DFT results

- Zr3Si3N8 (space group C2): GLLB-SC mean electron effective mass 0.77 electron masses
- SnSi₅C₆ (space group Pm): GFN1-xTB (tight binding) mean electron effective mass 0.42 electron masses
- SnSc₂Te₄ (space group R3̄m), cell parameters taken from GeSc₂Te₄: rVV10 (remark: doubtful: the gap is so narrow that the bands may be inverted) mean electron effective mass 1.02 electron masses
- Os₂Si₃ (space group Pbcn), (001) in-plane biaxial strain of +3%: PBEsol mean electron effective mass 0.45 electron masses
- Pb5S2Se3 (space group C2/m): r2SCAN (remark: doubtful) mean electron effective mass 0.16 electron masses
- LaOH (space group Fddd), under 9 GPa: r2SCAN+SOC mean electron effective mass 0.53 electron masses
- LaLuSc₂O₆ (space group R32): PBEsol mean electron effective mass 0.66 electron masses
- Hf₂GeSiO₈ (space group Pmmm): PBE mean electron effective mass 0.32 electron masses
- HfZr2TiO8 (space group I-42m), -3% uniaxial strain along [100]: mBJ mean electron effective mass 4.00 electron masses
- La₃AgGeS₇ (space group P6₃), (0001) in-plane biaxial strain of +2%: r2SCAN mean electron effective mass 1.12 electron masses
- Al₄TeSe₂S (space group P3): PBE+D3(BJ) mean electron effective mass 0.49 electron masses
- InAlN2 (space group P-6m2): PBE mean electron effective mass 0.13 electron masses
- AgCuSe (space group Cmcm): mBJ mean electron effective mass 1.39 electron masses
- RbSnBr₃ (space group Pm3̄m): r2SCAN mean electron effective mass 0.12 electron masses
- WMoS₄ (space group P6̄m2): GLLB-SC mean electron effective mass 0.57 electron masses
- SnWO5 (space group Pmc21): revTPSS mean electron effective mass 1.30 electron masses
- BaCdAsF (space group P4/nmm), +3% uniaxial strain along [001], other dimensions held: LDA mean electron effective mass 0.24 electron masses
- Ge₄Se₃Te (space group Pm): rev-vdW-DF2 mean electron effective mass 0.23 electron masses
- MgPbGe2N4 (space group Cm), at 2 GPa: PBE mean electron effective mass 0.57 electron masses
- ZrGeSi₂O₈ (space group P3), under 8 GPa: r2SCAN mean electron effective mass 0.58 electron masses
- Cu₃In₂AlO₆ (space group C2/m), under 12 GPa: AM05 mean electron effective mass 0.49 electron masses
- Sn5CdO6 (space group Cm): PBEsol mean electron effective mass 0.27 electron masses
- MgInAlO₄ (space group R3m), uniaxially strained by +2% along [11̄00], zero transverse strain: PBE mean electron effective mass 0.30 electron masses
- Ge₅Si₉ (space group R3m): GFN1-xTB (tight binding) (remark: doubtful: the gap is so narrow that the bands may be inverted) mean electron effective mass 0.33 electron masses